DFT results

At the r2SCAN level, substitutional Ga on the Si site at the C49-TiSi$_{2}$(010)/Si(001) interface (0.84×10¹⁴ per cm²) (remark: a nearly equal site gives another shift; an idealized interface; this method failed its lab check) shows an electron Schottky barrier height shift, doped minus undoped of 0.08 eV.
At the HSE06 level, tellurium replacing silicon at the sevenfold interface between CoSi$_{2}$(001) and Si(001) (1.69×10¹⁴ per cm²) (remark: a lone dopant may differ; an idealized interface; the same calculation in r2SCAN failed its lab check) shows an electron Schottky barrier height shift, doped minus undoped of -0.08 eV.
At the r2SCAN level, Ti$_{5}$Si$_{3}$(10-11)/Si(001) contact with Te dopant atoms on interfacial Si sites (1.69×10¹⁴ per cm²) (remark: a lone dopant may differ; an idealized interface; this method failed its lab check) shows an electron Schottky barrier height shift, doped minus undoped of 0.06 eV.
At the HSE06 level, B in place of Si at the interface of C54-TiSi2(111) on Si(001) (1.12×10¹⁴ per cm²) (remark: another sort of site lies lower; a lone dopant may differ; an idealized interface; the same calculation in r2SCAN failed its lab check) shows an electron Schottky barrier height shift, doped minus undoped of 0.09 eV.
At the r2SCAN level, substitutional Sn on the Ga site at the Au(001)/GaAs(001) interface (0.78×10¹⁴ per cm²) (remark: an idealized interface; this method failed its lab check on Si and Ge) shows an electron Schottky barrier height shift, doped minus undoped of -0.05 eV.
According to r2SCAN, B in place of Si at the interface of CoSi2(001) on Si(001), with half a plane of Co (0.84×10¹⁴ per cm²) (remark: another sort of site lies lower; the Fermi level reaches a band edge; an idealized interface; this method failed its lab check) has an electron Schottky barrier height shift, doped minus undoped of 0.14 eV.
At the r2SCAN level, C substituting for Si at the Al(001)/Si(001) interface (0.42×10¹⁴ per cm²) (remark: an idealized interface; this method failed its lab check) shows an electron Schottky barrier height shift, doped minus undoped of 0.02 eV.
At the r2SCAN level, substitutional Zn on the Ga site at the Ag(110)/GaAs(110) interface (0.73×10¹⁴ per cm²) (remark: an idealized interface; this method failed its lab check on Si and Ge) shows an electron Schottky barrier height shift, doped minus undoped of 0.01 eV.